Simulation summary

| compound | system | functional | remark | result |
|---|---|---|---|---|
| an extra Cl atom in amorphous Ta2N | mean over cells | r²SCAN | not checked against measurements; a saddle's energy may be too low, if the glass itself settled; an unconverged hop may be higher; a cell of the glass isn't fully settled; a learned potential made the glass | zero-point correction to the activation energy of permeation (from Cl2 gas) 0.03 eV |
| one additional Cl atom incorporated in an amorphous WN matrix | mean over cells | r²SCAN | not checked against measurements; leaves out a cell with no converged saddle; a learned potential made the glass | zero-point correction to the activation energy of permeation (from Cl2 gas) 0.03 eV |
| one additional N atom incorporated in an amorphous TaN matrix | mean over cells | r²SCAN | not checked against measurements; exchange with the host's own atoms wasn't searched, and may be easier; a learned potential made the glass | zero-point correction to the activation energy of permeation (from N2 gas) 0.00 eV |